Computed values

r2SCAN+rVV10 run on α-cristobalite SiO₂(101) surface with 4.9 single silanol groups per nm², surface O atom (bonded to Si, and to Al of the adsorbate; accepting an H bond from O; 0.2 Å below the adsorbate-free surface's top heavy atom) beside the adsorbed product of the step O-AlMe2* + O3 → O-AlMe(CH2-OOOH)* (earlier: AlMe3 monomer binds at O-H and loses Me as CH4), adsorption density 0.61 nm⁻² (remark: the product may have lower forms) finished: length of the O–Si bond = 1.60 Å, surface–adsorbate O–Al bond length = 1.76 Å, accepted H-bond length (H···acceptor, O donor) = 2.18 Å